First-principles data

1. Na2 O9 Ti4 (space group P21/m, No. 11): r2SCAN+rVV10 net magnetic moment 0.00 μB/atom
2. B2 C1 Mn6 (space group C2/m, No. 12): r2SCAN meta-GGA (remark: the magnetic order is undecided) net magnetic moment 0.38 μB/atom
3. Nd14 O20 Se1 (space group P-3, No. 147): r2SCAN+U (remark: 4f moments left out) net magnetic moment 0.00 μB/atom
4. As2 Sc1 Zr1 (space group R-3m, No. 166): r2SCAN meta-GGA net magnetic moment 0.00 μB/atom
5. Cl1 H1 O1 Zn1 (space group P63mc, No. 186): r2SCAN+rVV10 net magnetic moment 0.00 μB/atom
6. CsRu4Al2As2 (space group P4/mmm): r2SCAN meta-GGA (remark: the magnetic order is undecided) net magnetic moment 0.10 μB/atom
7. Cr2 Mg1 O7 (space group Pa-3, No. 205): r2SCAN meta-GGA net magnetic moment 0.00 μB/atom
8. Cd1 Pb2 S3 (space group P21/m, No. 11): r2SCAN+rVV10 net magnetic moment 0.00 μB/atom